DFT results

| crystal | case | functional | remark | result |
|---|---|---|---|---|
| β-Si₃N₄(0001) with mixed OH/NH termination (6.0 and 6.0 groups per nm², respectively) | reaction Ru(PhEt)(Et-chd) → RuC8H12(H)* + C8H10* (addition of the surface's N-H to its Et-chd ligand and its Ru, with what it took from the surface in brackets, in which further bonds part too; Ru(PhEt)(Et-chd) = (1-ethyl-1,4-cyclohexadiene)(ethylbenzene)ruthenium), A = 1.50 nm² per cell | rev-vdW-DF2//r²SCAN+rVV10 | r2SCAN+rVV10 missed its lab check on barriers; a higher saddle may lie on the way; a lower path may exist; a spin crossing wasn't calculated; the slab has a lower form | reaction barrier from the adsorbed state 2.71 eV; energy of the transition state with respect to the separated reactants 1.95 eV |
| CH₂CNHCH₂ adsorbed on the Co/Si termination of CoSi(100) | - | optB88-vdW//rev-vdW-DF2 | the same calculation in rev-vdW-DF2 missed its lab check | ΔEf (vs. CH₄(g), NH₃(g), H₂(g)) 3.07 eV |
| amorphous HfO2 with 6.7 OH per nm² | full inhibitor layer of hexanethiol (bound by HexSH + OH* → C6H13S* + H2O), 1.19 nm² cell, 4.2 molecules per nm² | ωB97M-V//r²SCAN+rVV10 | r2SCAN+rVV10 missed its lab check on layers' densities and losses; one patch of a glass that a learned potential made; the full layer is unfavourable at 200 °C and 100 Pa | average reaction energy per molecule -0.21 eV; reaction energy of re-inserting the least stable molecule into the layer -0.10 eV |
| bare Mo(110) versus amorphous Si3N4 with 4.3 NH2 and 4.3 NH per nm² | initial uptake of MoCl5 after the inhibitor benzaldehyde (100 Pa; a full layer wherever it stays), precursor at 10 Pa | transition-state theory on r²SCAN+rVV10 (no better than guessing on published processes) | this method missed its lab check on sticking probabilities; first steps on ideal surfaces, not a film's selectivity; one patch of a glass that a learned potential made; the slab has a lower form; this approach missed its lab check on selectivity; uptake on Mo(110) may be too high; uptake on Si3N4 may be too high | log10 of the Mo(110)/Si₃N₄ uptake rate ratio at 250 °C 0.0; log10 of the Mo(110)/Si₃N₄ uptake rate ratio at 400 °C 0.1; log10 of the Mo(110)/Si₃N₄ uptake rate ratio at 550 °C 0.5 |
| low-density a-InGaZnO₄ model with ρ = 5.24 g·cm⁻³ | O atom (bonded to 4 In; 3.77 Å from the defect) at an O vacancy (charge +2; the missing O was bonded to 2 In and 2 Zn; nearest metals In at 2.0 Å, Zn at 2.2 Å, Zn at 2.3 Å, Ga at 3.4 Å and Ga at 3.8 Å) | r2SCAN | not checked against measurements; a learned potential made the glass; includes a lasting rearrangement of the glass; without the cell's charged background, about 0.2 eV higher per unit of positive charge; with the core hole its sign may differ | O 1s binding energy shift in the initial-state approximation, relative to the O mean in the pristine film -0.42 eV; change in the atom's initial-state O 1s binding energy on introducing the defect -0.12 eV |
| reactant complex of the gas-phase reaction Ru(C2H5)Cp(CO) + SiH3OH → RuH(OSiH3)(C2H5)Cp(CO) | singlet; second reactant: a molecular model of a lone silanol, in its smallest model; surface modeled: silica | ωB97X-D3(BJ) | - | ΔS with respect to the free reactants at 298 K and 1 bar -160.5 J/(mol K); Hirshfeld charge of the first reactant fragment 0.10 e |
| oxygen vacancy (V_O) close to the interface between amorphous Al₂O₃ and amorphous InGaZn₄O₇ | at a depth of 5.0 Å in amorphous InGaZn₄O₇ from interface 1, with 1 Ga and 3 Zn nearest neighbors | HISS | one site in one model; a metastable level in HSE06; the glass itself may hold the carrier; includes a wider rearrangement of the stack; a lower structure may be missing; the same calculation in HSE06 missed its lab check | ε(+2/+1) − E_VBM, a-InGaZn₄O₇ 3.17 eV |
| gas-phase dissociative electron attachment e⁻ + EtCpH → C5H5⁻ (SMILES [C]1=CC=CC1) + C2H5 | parent molecule: 1-ethylcyclopentadiene | PBE0-D3(BJ)//ωB97X-D3(BJ) | not checked against measurements | Eth (thermochemical, 0 K) 3.35 eV |
| a-TiO₂ with a surface OH coverage of 4.1 per nm² | reaction O-H* + MoCl5 → O-MoCl4* + HCl at a full inhibitor layer of bis(dimethylamino)dimethylsilane (bound by SiMe2(NMe2)2 + H* → SiC4H12N* + C2H7N; 2.0 per nm²), A = 1.46 nm² per cell | HSE06-D3(BJ)//r²SCAN+rVV10 | not checked against measurements; its electronic state is in doubt; one patch of a glass that a learned potential made | energy of the transition state with respect to the separated reactants -0.25 eV; shift of the transition-state energy by the inhibitor, inhibited less uninhibited surface, each at its best site 0.86 eV |
| amorphous In-Ga oxide (In:Ga = 3:1) | In atom (neighbours O at 2.04, 2.04, 2.06 and 2.20 Å; nearest metal Ga at 3.20 Å; 2.06 Å from the defect) at an O vacancy (charge +1; the missing O was bonded to 3 In and 1 Ga; nearest metals Ga at 1.9 Å, In at 2.1 Å, In at 2.4 Å, In at 2.5 Å and In at 3.7 Å) | LAK on r²SCAN geometries | not checked against measurements; a learned potential made the glass; the isotropic part lacks core polarization; this form is never the stable one in HSE06 | ¹¹⁵In isotropic hyperfine coupling constant 354 MHz; ¹¹⁵In A-tensor principal value (smallest by absolute value) 321 MHz; ¹¹⁵In A-tensor principal value (middle by absolute value) 323 MHz; ¹¹⁵In hyperfine interaction along the principal axis of strongest coupling 417 MHz |
| Si | Mn interstitial defect, total magnetic moment 5 μB for q = +2 and 4 μB for q = +1 | HSE06 + one-dimensional multiphonon theory | the carrier changes its orbital on the way; other routes probably dominate; such values missed their lab check badly, and real capture can be far faster | hole trapping cross-section at 300 K, direct multiphonon mechanism, trap charge +1 before capture 7.4e-19 cm²; hole trapping cross-section at 150 K, direct multiphonon mechanism, trap charge +1 before capture 4.6e-20 cm²; hole trapping cross-section at 450 K, direct multiphonon mechanism, trap charge +1 before capture 4.2e-18 cm²; hole capture coefficient Cp at 300 K by direct multiphonon capture, initial charge state +1 1.1e-11 cm³/s; apparent activation energy Eσ for hole capture at charge +1, from the cross-section near 300 K 0.11 eV |
| the gas-phase dissociative electron attachment e⁻ + ZnMe(NiPr2) → Zn(NiPr2) + CH3⁻ | - | r²SCAN-D4//ωB97X-D3(BJ) | not checked against measurements | Eth (thermochemical, 0 K) 3.18 eV |
| SiO₂(101) (α-cristobalite) with a surface hydroxyl density of 4.9 nm⁻² in the form of single silanols | etch step (*CH2)(*O)2SiF + H2O(g) → (*O)2SiF(OH) + *CH3 (H2O breaking the Si-C back bond; CH2 in place of one of the site's O neighbours), surface area of 1.63 nm² per cell | r²SCAN+rVV10 | - | silicon-oxygen distance in the transition-state geometry, for the bond that forms 1.78 Å; carbon-hydrogen distance in the transition-state geometry, for the bond that forms 1.34 Å; r(O-H) at the TS, bond broken 1.23 Å; r(Si-C) at the TS, bond broken 2.16 Å; lower-bound estimate of the imaginary harmonic frequency at the transition state 1178 1/cm |
| pristine TiN(100) | C atom (bonded to 2 H and 2 C; one of 2 alike) of intact adsorbed trimethyl(pyrrolidino)silane, surface coverage 0.86 nm⁻² | r²SCAN ΔSCF on r²SCAN+rVV10 geometries | its lab check passed, but had no case like this; the hole is probably overscreened in this small cell | C 1s XPS peak position on a Fermi-referenced binding-energy scale calibrated with one measured line 286.54 eV |
| clean alpha-phase Al₂O₃(0001) substrate after WCl₆ adsorption | coverage 0.73 × 10¹⁴ cm⁻², molecular state | r²SCAN+rVV10 | at best metastable, as a reacted form is lower in r2SCAN+rVV10 | shortest Cl(adsorbate)-Al(surface) bond length 2.34 Å; largest adsorption-induced change in W-Cl bond length 0.173 Å |
| gas-phase dissociative ionization e⁻ + TiCpMe2 → TiMe2 + Cp⁺ + 2 e⁻ | - | PBE0-D3(BJ)//ωB97X-D3(BJ) | not checked against measurements | Eth (thermochemical, 0 K) 12.28 eV |
| CN_ad → Cad + N_ad on the (110) surface of Mo | - | r²SCAN+rVV10//rev-vdW-DF2 | the same calculation in rev-vdW-DF2 missed its lab check | activation energy from the adsorbed reactant 1.51 eV |
| the gas-phase reaction HfMe4 → HfMe3 + Me | - | a collision-limit estimate on CCSD(T)//PBE0-D3(BJ) | not checked against measurements | log10(k∞,max/s⁻¹) at 200 °C -19.0; log10(k∞,max/s⁻¹) at 300 °C -12.5; log10(k∞,max/s⁻¹) at 400 °C -7.8 |
| La-substituted ZnO (P63mc, Zn-site dopant fraction 6.25%, dopant concentration 2.6×10²¹ cm⁻³) | neutral dopants arranged periodically, fixed undoped r2SCAN cell, without spin-orbit interaction | TASK on r²SCAN geometries | not checked against measurements | root-mean-square matrix element for electron scattering by dopants, multiplied by the cell volume, at wavevector transfer 0.60 Å⁻¹ and 1.05 eV from the band edge 66 eV Å³ |
| Si₀.₅Ge₀.₅(100)(2×1) surface with one hydrogen atom bonded to each end of every dimer | Cl atom (in Cl2HMoO; bonded to Mo; one of 2 alike) of reacted MoO2Cl2 (split into Cl2HMoO (with H from the slab, on Ge) and O (on Si)), surface coverage 0.82 nm⁻² | r²SCAN+rVV10 | one random arrangement of the alloy; other products may be lower | bond length d(Cl-Mo) 2.27 Å; vertical position with respect to the top non-H surface atom prior to adsorption 3.5 Å |
| gas-phase dissociation Mg(iPr-amd) → Mg + iPr-amd | iPr-amd: N,N'-diisopropylacetamidinato | B2GP-PLYP-D3(BJ)//ωB97X-D3(BJ) | not checked against measurements | bond dissociation energy (BDE) at 0 K 2.68 eV |
| Ni interstitial inside the layer of free-standing monolayer 2H-MoS₂ | - | r²SCAN+rVV10 | the same atoms are lower as another defect; such values missed their lab check | donor level (+1/0) above Ev 0.15 eV; donor level (+1/0) below Ec 1.61 eV; absolute (+1/0) transition level (vacuum level = 0) -6.01 eV |
| clean tungsten (110) surface | tetrakis(dimethylamido)hafnium adsorbed on a full inhibitor layer of methoxytrimethylsilane (bound by SiMe3(OMe) → SiC4H11O* + ½ H2; 2.7 per nm²), less one molecule per cell,, A = 1.48 nm² per cell | r²SCAN+rVV10 | - | closest approach of the molecule's H to any surface W atom 2.50 Å; height of the precursor Hf atom above the topmost heavy atom of the undisturbed layer 1.2 Å; net molecular charge in the adsorbed state (Bader partitioning) -0.06 e |
| the gas-phase dissociation SnMe(NH2) → SnMe + NH2 | - | B2GP-PLYP-D3(BJ)//ωB97X-D3(BJ) | not checked against measurements | bond dissociation energy (BDE) at 0 K 3.24 eV |